First-principles data

Calculations on an O atom (bonded to 2 In, 1 Ga and 1 Zn; 3.11 Å from the defect) at an O vacancy holding one H (charge -1; as H on metal; the missing O was bonded to 1 In and 3 Ga; nearest metals Ga at 2.0 Å, Ga at 2.2 Å, Ga at 2.5 Å, In at 2.5 Å and In at 2.9 Å) in a-InGaZnO4 with HSE06 on r2SCAN geometries (remark: such values missed their lab check; a learned potential made the glass; metals trap two of the electrons, and in HSE06 such forms are almost never as stable as charge +1) yield an electric quadrupole coupling constant C_Q of the O-17 nucleus of 3.36 MHz.